Calculated properties

[hybrid DFT (HSE06)] SnMg6O8 (Fm-3m) (remark: doubtful): hole mass (harmonic mean over directions) = 1.567 m_e